## bare Mo(110) surface versus an amorphous Si₃N₄ surface with 4.3 NH₂ per nm² and 4.3 NH per nm², initial uptake of MoCl5 after the inhibitor 1,2,4-triazole (100 Pa; a full layer wherever it stays), 10 Pa precursor partial pressure
transition-state theory on optB88-vdW//r²SCAN+rVV10 (no better than guessing on published processes) results
remark: r2SCAN+rVV10 missed its lab check on sticking probabilities; first steps on ideal surfaces, not a film's selectivity; one patch of a glass that a learned potential made; the slab has a lower form; this approach missed its lab check on selectivity; uptake on Mo(110) may be too high; uptake on Si3N4 may be too high
log10 of the uptake rate on Mo(110) over that on Si3N4 (250 °C): 0.0

## intermetallic AuAl (space group P2₁/m, no. 11), gold-site vacancy, 2e Au sublattice, 1st-neighbour Al at 2.61 Å, β = 92°
RPBE + defect scattering theory results
remark: not checked against measurements
residual resistivity in the dilute limit (averaged over directions): 7.07 μΩ cm per at.%

## hydroxyl-terminated α-Al₂O₃(0001) at a bridging OH coverage of 15.3 nm⁻², Al atom (bonded to 3 Cl, and to O of the surface) of intact adsorbed AlCl3, adsorbate coverage of 0.73 per nm²
HSE06 ΔSCF on r²SCAN+rVV10 geometries results
remark: not checked against measurements
core-level Al 2p3/2 binding-energy shift (relative to Al bonded to 3 Cl in gaseous AlCl3): -3.07 eV

## HfZrO4 (space group Pc), Y on Zr's site next to interstitial H, polar orthorhombic phase, Hf and Zr in alternate (001) planes, charge -2, C1 symmetry, local vibrational mode: the 3rd highest of 3
DFT (r2SCAN) results
isotope shift of the harmonic wavenumber (D in place of the defect's H): -281.3 cm-1
harmonic H/D wavenumber ratio (D in place of the defect's H): 1.339

## a-InGaZnO₄ (low density, 4.75 g/cc), Ga atom (neighbours O at 1.90, 1.91, 1.95, 2.06 and 2.15 Å; nearest metal In at 3.11 Å; 2.55 Å from the defect) at interstitial H (charge +1; as a hydroxyl; nearest metals Zn at 2.5 Å, Ga at 2.6 Å, Zn at 2.6 Å, In at 2.6 Å and In at 2.8 Å)
HSE06 ΔSCF on r²SCAN geometries results
remark: not checked against measurements; a learned potential made the glass; without the cell's charged background, about 0.2 eV higher per unit of positive charge
core-level Ga 2p binding-energy shift (relative to its element's mean in the defect-free film): 0.80 eV

## unsupported (101) nanosheet comprising 4 cationic layers of orthorhombic Pca21-ZrO₂, P ∥ c, 3 H₂O(ads) per face and 1 H⁺ transferred (+ face → − face) per 37 Å² cell
r²SCAN on r²SCAN+rVV10 geometries results
remark: not checked against measurements
surface energy (mean of both faces, relative to the crystal and free H2O at 0 K): -0.15 J/m²
energy relative to the bulk monoclinic (P21/c) phase and free H2O at 0 K: -38.6 meV per cation
energy of the crystal that it was cut from relative to the bulk monoclinic (P21/c) phase: 50.0 meV per cation
energy change from the bare film (per cell, taking up H2O, negative if favorable): -8.769 eV

## Ti on W's site beside O on Se's site in free-standing monolayer 2H-WSe2
hybrid DFT (HSE06) results
remark: depends on the cell's size; such values missed their lab check
transition level above valence band (+1/0): -0.14 eV
transition level below conduction band (+1/0): 2.22 eV
transition level relative to the vacuum level (+1/0): -5.62 eV

## silicon nitride (space group P6₃/m, no. 176), (10-11) slab, β-Si3N4-type structure, 15.9 Å slab, relaxed in the 1×1 cell, cut between atomic planes 0.26 Å apart, with N outermost on both sides, for the N atom 1.05 Å below the outermost atom
DFT (r2SCAN) results
remark: may depend on the slab's thickness
outward displacement from the bulk site: -0.06 Å
lateral displacement from the bulk site: 0.40 Å
Bader charge: -2.21 e
shortest N-Si distance: 1.651 Å

## the reaction Mo(C6H6)(CO)3* → Mo(cyclo[CCHCHCHCHCH])(CO)3* + H* on Mo(110) precovered with 11.4 O per nm², 1.75 nm² cell
rev-vdW-DF2 results
remark: this method missed its lab check on clean surfaces' barriers; the layer rearranges into a higher form than its reference, and a lower one may exist; the layer has a lower arrangement that the search missed
activation barrier from the adsorbed reactant: 1.84 eV

## a free-standing (01-12) film of 10 cation layers cut from α (corundum, R-3c) Ga2O3, indexed on a 5.0 × 5.0 × 13.4 Å cell, bare
r²SCAN+rVV10 results
remark: not checked against measurements
mean bond length of O bound to 3 cations (at the surface): 1.94 Å
mean Bader charge of O bound to 3 cations (at the surface): -1.26 e
mean bond length of O bound to 4 cations (at the surface): 2.02 Å
mean Bader charge of O bound to 4 cations (at the surface): -1.29 e

## single Pt atom on freestanding graphene with a H-terminated four-atom hole (one C and its three neighbours), one H on each of 6 rim atoms
RPBE on r²SCAN+rVV10 geometries results
remark: not checked against measurements; an electronic state is unsure; leaving the opening costs more
barrier to pass through the sheet from where it lands: 0.80 eV

## amorphous HfO2 with 6.7 OH per nm², H2O adsorbed on a full inhibitor layer of hexamethyldisilazane (bound by SiMe3(NHSiMe3) + H* → SiC3H9* + SiC3H11N; 2.5 per nm²), 1.19 nm² cell
HSE06-D3(BJ)//r²SCAN+rVV10 results
remark: r2SCAN+rVV10 missed its lab check on layers' densities and losses; one patch of a glass that a learned potential made
molecular adsorption energy (negative if bound): -0.88 eV